crystal; space group; case; method; electron effective mass [m_0]
ZnCd5Se2Te4; P3m1; -; vdW-DF-C09; 0.05
GeSSe; C2/m; -; GLLB-SC; 0.58
NaLiSc2S4; P3m1; 2 + 2 superlattice; PBEsol; 0.76
ScSF; P4/nmm; -; WC; 0.47